Calculated properties

[r²SCAN] Ca2Rh4CuAs3 in P-4m2: NN Rh–As separation = 2.36 Å, NN Rh–Cu separation = 2.45 Å, NN Ca–Rh separation = 3.14 Å
[r²SCAN] Y3Ge2 in P4/mbm: NN Ge–Ge separation = 2.66 Å, NN Y–Ge separation = 3.00 Å
[r²SCAN] Ca3GeO in Pnma: NN Ca–O separation = 2.37 Å, NN Ca–Ge separation = 3.09 Å
[r²SCAN] LaRh3B2 in P6/mmm: NN Rh–B separation = 2.23 Å, NN La–La separation = 3.13 Å
[r²SCAN] CrPd8 in I4/mmm: NN Pd–Pd separation = 2.72 Å, NN Cr–Pd separation = 2.73 Å
[r2SCAN+rVV10] C4H4N2 in P2_1/c: NN C–H separation = 1.09 Å, NN C–N separation = 1.33 Å
[r²SCAN] Fr2NaAlH6 in Fm-3m: NN Al–H separation = 1.80 Å, NN Na–H separation = 2.58 Å, NN Fr–H separation = 3.12 Å
[r²SCAN] Tl2PbCr2O8 in R-3m: NN Cr–O separation = 1.62 Å, NN Pb–O separation = 2.58 Å, NN Tl–O separation = 2.61 Å